{"formula": "Pd3B", "sg": "Pnma", "case": "Cu substituting for Pd (13-fold site), 1 in 24", "xc": "DFT-r2SCAN", "density of states within about 0.4 eV of the Fermi level [states/eV per atom]": 0.355}